| Crystal | Space group | Case | Method | Remark | Result |
|---|---|---|---|---|---|
| HfSSe | C2/m | +2.25% shear strain between [010] and [001] | GW (G₀W₀@PBE) | - | calculated Eg^dir 1.143 eV |
| Al3CuNi2 | P4mm | - | MACE-MPA-0 (machine-learned potential) | - | compression modulus 142 GPa |
| Al2AsSb | R3m | -1.5% biaxial strain in the (0001) plane | r²SCAN | - | volume 25.5 Å³ per atom |
| Ba2LaTaO6 | Fm-3m | - | GGA-PBEsol | - | arithmetic mean of the Voigt and Reuss shear moduli 48.82 GPa; Young's modulus E in the Hill approximation 130.8 GPa; elastic constant C11 272.0 GPa; elastic constant C12 68.53 GPa; elastic constant C44 28.40 GPa |
| CoSbO4 | I-4m2 | +0.8% biaxial strain in the (100) plane | LDA | doubtful | max. atomic spin moment ms 0.601 Bohr magnetons |
| Ce2O6PbSr | R3 | -2% biaxial strain in the (11-20) plane | GGA-PBEsol | - | volume 15.8 Å³ per atom |
| S3TeVW | Pmn2_1 | - | LDA | doubtful | density of states within about 0.4 eV of the Fermi energy 0.490 states/eV per atom |
| ordered CuInS1.5Se0.5 | C2 | - | PET-MAD-S 1.6+D3(BJ) (machine-learned potential) | without LO-TO splitting | top zone-centre optical mode 317 cm^-1 |